First-principles data

Within transition-state theory on optB88-vdW//r2SCAN+rVV10, tricarbonyl(cycloheptatriene)molybdenum adsorbed on a full inhibitor layer of trimethoxy(propyl)silane (bound by Si(nPr)(OMe)3 → SiC5H13O2* + CH2O* + ½ H2; 2.0 per nm²), less one molecule per cell, on bare W(110) (1.48 nm² cell) (remark: not checked against measurements; the adsorbed molecule has taken so much charge that it has all but reacted; the reference layer relaxed to a lower form; with estimated vibrations) is found to have an Arrhenius activation energy of molecular desorption at 250 °C of 5.02 eV, a log10 of the molecular desorption rate constant in s⁻¹ at 150 °C of -38.2, a log10 of the molecular desorption rate constant in s⁻¹ at 250 °C of -26.7 and a log10 of the molecular desorption rate constant in s⁻¹ at 350 °C of -19.0. As_O in m-HfO2 (O site with 3 Hf ligands, mean bond length 2.08 Å, net spin moment 0 μB when the charge is +3 and 1 μB when it is +2, metastable geometry at charge +3) was studied in HSE06 hybrid DFT (remark: it has rearranged away from the named sites; one charge is never the lowest (negative U); the host also self-traps holes; such energies were too low in their lab check), where its vertical emission energy for radiative hole capture at charge state +2 equals 1.18 eV and its E_abs for hole photoemission to the valence band from q = +3 (vertical) equals 4.42 eV. The reaction RuO4 → RuO3* + O* (with further changes of bonds, opening one of the surface's Si-N bonds) on amorphous Si3N4 with 4.3 F and 4.3 NH per nm² (1.16 nm² cell, gas at 10 Pa) was studied in transition-state theory on rev-vdW-DF2//r2SCAN+rVV10 (remark: this method missed its lab check on sticking probabilities; a higher saddle may lie on the way; an unconfirmed saddle; an upper limit; its edge-sharing tetrahedra may be unusually reactive; one patch of a glass that a learned potential made; the slab has a lower form; with estimated vibrations), where its Arrhenius activation energy of the reaction from the adsorbed state at 250 °C equals 1.00 eV, its log10 of the first-order rate constant for reaction of the adsorbed species, in s⁻¹, at 250 °C equals 1.5, its log10 of the reverse rate constant in s⁻¹ at 250 °C equals -1.8 and its log10 of the reaction probability per surface collision at 250 °C equals -10.2. polar orthorhombic (Pca21) Hf0.5Zr0.5O2 with Y on 6.25% of the cation sites and compensating vacancies on 1.56% of the O sites ((111) film at -3% biaxial strain, one quasi-random Hf15Zr15Y2O63 cell, uniform polarization reversal through the tetragonal structure) was studied in HSE06 on r2SCAN+rVV10 geometries (remark: not checked against measurements), where its polarization switching barrier equals 27.9 meV per formula unit.